Computed values

1. WZrGe2Si2 [Amm2, No. 38]: PBE theoretical density 8.304 g/cm^3, mean nearest-neighbour (NN) spacing 2.736 angstrom, lattice parameter a 9.481 angstrom, lattice parameter b 4.768 angstrom, cell parameter along the c axis 8.431 angstrom, avg. NN distance at the Zr site (10 neighbors) 2.772 angstrom
2. Ta3Al2C3Si2 [R3m, No. 160], +1.5% isotropic strain within the (10-10) plane: PBEsol cell parameter along the c axis 47.33 angstrom, theoretical density 8.792 g/cm^3, mean nearest-neighbour (NN) spacing 2.235 angstrom, d_min(C–first shell) 2.046 angstrom, distance from C to its farthest first-shell neighbor 2.272 angstrom, strain along the (10-10) plane normal -0.751 %